At the HSE06 on r²SCAN geometries level, an O atom (bonded to 1 In, 1 Ga and 2 Zn; 3.93 Å from the defect) at interstitial H (charge -1; as a hydroxyl; nearest metals Ga at 2.6 Å, Zn at 2.6 Å, Ga at 2.7 Å, Zn at 2.7 Å and In at 3.0 Å) in amorphous InGaZnO4 (cooled at 270 K/ps) (remark: such values missed their lab check; a learned potential made the glass; it may ionize in a larger cell; metals trap two of the electrons, and in HSE06 such forms are almost never as stable as charge +1; includes a lasting rearrangement of the glass) shows a ¹⁷O NMR quadrupolar coupling parameter C_Q of 2.26 MHz.